{"compound": "NiYP", "space_group": "P6_3/mmc, no. 194", "system": "DFT-r2SCAN optimised crystal structure", "method": "PBEsol + Boltzmann transport with a constant mean free path", "remark": "not checked against measurements", "orbital MR (B ⊥ I, Bλ = 100 T nm, three-axis average) [%]": 0.40, "orbital MR (B ⊥ I, Bλ = 1000 T nm, three-axis average) [%]": 14, "orbital contribution to the longitudinal magnetoresistance at Bλ = 100 T nm, averaged over x, y and z [%]": 0.12, "orbital contribution to the longitudinal magnetoresistance at Bλ = 1000 T nm, averaged over x, y and z [%]": 4.3}